## transition state of the gas-phase protolysis Ni(CH2CHCH2)Cp + HBr → Ni(CH2CHCH2)Br + CpH, singlet path
ωB97X-D3(BJ) results
Ni-C distance (breaking bond): 2.12 Å
Mayer bond order for the Ni-C bond being cleaved: 1.74
H-Br distance (breaking bond): 1.87 Å
Mayer bond order for the H-Br bond being cleaved: 0.43
r_Ni–Br (forming bond): 3.57 Å
Mayer bond order of the incipient Ni···Br bond: 0.06

## the product complex of the gas-phase protolysis Ni(EtCp)2 + CH3OH → Ni(CH3O)(EtCp) + EtCpH, triplet; EtCpH: 1-ethylcyclopentadiene
ωB97X-D3(BJ) results
scissile Ni–C bond distance: 2.49 Å
Ni-C MBO (bond broken on reaction): 0.40
scissile H–O bond distance: 4.59 Å
H-O MBO (bond broken on reaction): 0.00
Ni–O separation for the bond created by the reaction: 1.81 Å
MBO(Ni–O) for the bond formed during the reaction: 0.89

## intermediate of the gas-phase ligand exchange NiCp(NO) + AlCl3 → NiCl(NO) + AlCpCl2, singlet, with both the old and the new bonds
ωB97X-D3(BJ) results
remark: spin-contaminated
scissile Ni–C bond distance: 2.34 Å
Ni-C MBO (bond broken on reaction): 0.49
scissile Al–Cl bond distance: 2.19 Å
Al-Cl MBO (bond broken on reaction): 0.81
Ni–Cl separation for the bond created by the reaction: 2.37 Å
MBO(Ni–Cl) for the bond formed during the reaction: 0.44

## product complex of the gas-phase ligand exchange Ni(CH2CHCH2)Cp + SiCl(CH3)3 → NiCpCl + Si(CH2CHCH2)(CH3)3, singlet
ωB97X-D3(BJ) results
scissile Ni–C bond distance: 2.03 Å
Ni-C MBO (bond broken on reaction): 1.17
scissile Si–Cl bond distance: 4.09 Å
Si-Cl MBO (bond broken on reaction): 0.00
Ni–Cl separation for the bond created by the reaction: 2.17 Å
MBO(Ni–Cl) for the bond formed during the reaction: 0.85